[r2SCAN] InZn2 (space group R-3m) (remark: doubtful: two programs disagree under PBEsol): mean nearest-neighbor separation = 2.699 Å
[r2SCAN] ZnHg3Te4 (space group R3m), on the lattice of ZnCd3Te4: mean nearest-neighbor separation = 2.766 Å, average distance from the Hg site to its 4 nearest neighbors = 2.823 Å
[HSE06] rhombohedral Pb₂Zn₄S₅Se (space group R3m, no. 160), cell parameters taken from Hg₂Zn₄S₅Se: mean nearest-neighbor separation = 2.367 Å, average distance from the Pb site to its 4 nearest neighbors = 2.727 Å
[PBEsol] monoclinic GdSiO (space group C2/m, no. 12), ε = +2% along [112̄0], all other strain components zero: mean nearest-neighbor separation = 2.317 Å, minimum distance from Si to its nearest neighbors = 2.406 Å, largest Si–ligand distance in the first coordination shell = 2.421 Å
[r2SCAN] Ga2AlInAs3Sb (space group Cm), +2% biaxial strain in the (100) plane, other dimensions held: mean nearest-neighbor separation = 2.540 Å, minimum distance from Al to its nearest neighbors = 2.498 Å, largest Al–ligand distance in the first coordination shell = 2.647 Å
[r2SCAN] tetragonal HfZrN₂O (space group I4mm, no. 107), ε = +1.5% along [110], all other strain components zero: mean nearest-neighbor separation = 2.031 Å, minimum distance from Hf to its nearest neighbors = 1.942 Å, largest Hf–ligand distance in the first coordination shell = 2.150 Å
[r2SCAN] rhombohedral vanadium gallium carbide V₂GaC (space group R3m, no. 160), cell parameters taken from Ta₂GaC: mean nearest-neighbor separation = 2.293 Å, average distance from the V site to its 3 nearest neighbors = 2.084 Å
[r2SCAN] rhombohedral ordered Ge₀.₃₇₅Si₀.₆₂₅ (space group R3m, no. 160), cell parameters taken from Sn₃Si₅: mean nearest-neighbor separation = 2.532 Å, average distance from the Ge site to its 4 nearest neighbors = 2.553 Å
[r2SCAN] tetragonal Sr₃ZnN₂O (space group P4/mmm, no. 123) (remark: doubtful: two programs disagree under PBEsol): mean nearest-neighbor separation = 2.215 Å, cell parameter along the c axis = 8.933 Å
[r2SCAN] rhombohedral nickel trifluoride (space group R3̄c, no. 167), cell parameters taken from PdF₃: mean nearest-neighbor separation = 1.916 Å, average distance from the Ni site to its 6 nearest neighbors = 1.916 Å
[r2SCAN] tetragonal thallium zinc fluoride Tl₂ZnF₄ (space group I4/mmm, no. 139), cell parameters taken from K₂ZnF₄: mean nearest-neighbor separation = 2.163 Å, average distance from the Tl site to its 9 nearest neighbors = 2.815 Å
[r2SCAN] tetragonal cobalt distannide (space group I4/mcm, no. 140), ε = +2.4% along [100], all other strain components zero: mean nearest-neighbor separation = 2.719 Å, minimum distance from Co to its nearest neighbors = 2.712 Å, largest Co–ligand distance in the first coordination shell = 2.757 Å
[r2SCAN] hexagonal cadmium(II) sulfide, +1.5% (112̄0) biaxial strain, out-of-plane dimension fixed: mean nearest-neighbor separation = 2.571 Å, minimum distance from Cd to its nearest neighbors = 2.571 Å, largest Cd–ligand distance in the first coordination shell = 2.580 Å
[PBEsol] hexagonal manganese germanium nitride (space group P6₃/mmc, no. 194), cell parameters taken from CoGeN₂: mean nearest-neighbor separation = 1.879 Å, average distance from the Mn site to its 6 nearest neighbors = 1.923 Å
[r2SCAN] MnRh2Ti (space group Fm-3m), on the lattice of MnRh2Ga: mean nearest-neighbor separation = 2.607 Å, average distance from the Ti site to its 8 nearest neighbors = 2.607 Å
[r2SCAN] Ga2InAsSb2 (space group Imm2), +4.5% uniaxial strain along [001], other dimensions held: mean nearest-neighbor separation = 2.650 Å, minimum distance from In to its nearest neighbors = 2.697 Å, largest In–ligand distance in the first coordination shell = 2.836 Å